Calculated properties

crystal & symmetry & method & result \\
\hline
Y$_3$Si$_2$S$_8$At & #15 & r2SCAN & average atomic basin volume of yttrium from Bader analysis 15.2 Å^3; average atomic basin volume of silicon from Bader analysis 5.2 Å^3; average atomic basin volume of sulfur from Bader analysis 27.3 Å^3; average atomic basin volume of astatine from Bader analysis 45.1 Å^3 \\
cubic perovskite KUO$_3$ & - & r2SCAN+U & average QTAIM charge of K 0.85 e; average QTAIM charge of U 2.84 e; average QTAIM charge of O -1.23 e \\
Na$_3$La$_9$O$_3$(BO$_3$)$_8$ & #189 & r2SCAN & ratio of bulk to shear moduli (K/G) 2.17; longitudinal wave velocity 6.11 km s⁻¹; shear-wave speed c$_s$ 3.26 km s⁻¹; mean sound speed 3.65 km s⁻¹; Debye temperature 465 K; lower limit of lattice thermal conductivity 1.3 W/m-K \\
TiMo2Ga2 & P4/mbm & r2SCAN & avg. Im ε$_{inter}$ for λ from 800 to 2500 nm 29 \\
Pd$_2$Cu$_4$Au$_3$ & #12 & r2SCAN & average QTAIM charge of Pd -0.16 e; average QTAIM charge of Cu 0.33 e; average QTAIM charge of Au -0.33 e \\
Rb2N2Se & C2/c & r2SCAN + SOC & SOC-induced valence-band spin splitting 0.00 meV; linear-in-k valence-band spin-splitting parameter 0.00 eV Å; conduction-band spin splitting Δ$_c$ 0.00 meV; coefficient α of the linear-in-k spin splitting in the conduction band 0.00 eV Å \\
Rb$_2$AuO$_2$ & #139 & r2SCAN+rVV10 & d$_{NN}$(Au–O) 1.92 Å; d$_{NN}$(Rb–O) 2.81 Å \\
MgScHf$_2$N$_4$ & #74 & r2SCAN & formation energy per atom -1.89 eV per atom \\
Ti$_9$Se$_2$ & #55 & r2SCAN & d$_{NN}$(Ti–Se) 2.60 Å; first-neighbor distance r(Ti–Ti) 2.74 Å \\
Ba$_2$SiN$_2$ & #64 & r2SCAN & average atomic basin volume of barium from Bader analysis 26.1 Å^3; average atomic basin volume of silicon from Bader analysis 17.5 Å^3; average atomic basin volume of nitrogen from Bader analysis 19.6 Å^3 \\
V$_3$Pd$_7$ & #12 & r2SCAN & V 3d PDOS per atom integrated over occupied states 3.7; mean energy of the filled vanadium 3d states measured from the Fermi level -1.84 eV; Pd 4d PDOS per atom integrated over occupied states 9.3; mean energy of the filled palladium 4d states measured from the Fermi level -3.31 eV \\
Sr$_2$Ni$_3$PtSb$_4$ & #115 & r2SCAN & d$_{NN}$(Ni–Sb) 2.55 Å; d$_{NN}$(Pt–Sb) 2.66 Å; d$_{NN}$(Sr–Ni) 3.39 Å \\
Tl$_4$AgF$_{12}$ & #139 & r2SCAN & formation energy per atom -1.86 eV per atom \\
CoAsTe & #61 & r2SCAN & formation energy per atom -0.22 eV per atom \\
MnPd7As2 & I4/mmm & r2SCAN & unscreened plasma frequency 4.54 eV; v$_F$,rms 5.91 ×10⁵ m/s; ρλ 16.3 ×10⁻¹⁶ Ω m²; ω$_p$,min 4.30 eV; ω$_p$,max 4.99 eV; ρλ along the most favorable axis 14.2 ×10⁻¹⁶ Ω m² \\
Ga$_{23}$O$_{27}$N$_5$ & #1 & r2SCAN shifted to the HSE06 gap & computed energy difference ΔE (absorption onset minus band gap) 1.02 eV; direct absorption onset at α = 10 μm⁻¹ 5.27 eV; 589 nm absorption coefficient due to k-conserving transitions 0.00 per μm; ideal PCE at 0.5 μm absorber thickness (direct transitions only) 3.7 % \\